Simulation summary

formula, symmetry, method, modulus of rigidity [GPa], elastic modulus (E) [GPa], lab value
LiSrAlF6, P-31c, r²SCAN+rVV10, 32, 84, "Young's modulus = 109 GPa (trigonal, 300 K)"
hexagonal BaAuSn, P-6m2, r2SCAN, 15, 40, -
tetragonal GdCr2Si2C, P4/mmm, r2SCAN, 104, 254, -
tetragonal KMgSb, P4/nmm, r2SCAN, 16, 40, -